Calculated properties

4H-silicon carbide, substitutional calcium impurity at the silicon site (Ca(Si)), 4H structure, k site of the Si sublattice, defect charge -2, phonon-carrier scattering excluded, isotropic average by r2SCAN + T-matrix and Boltzmann transport (remark: this method missed its lab check on dopants that give free carriers; the defect's scattering is probably a little low; rough, as it's largely extrapolated to long waves) -> phonon thermal conductivity at 300 K and a defect density of 1 × 10²¹ cm⁻³ 74.2 W/m·K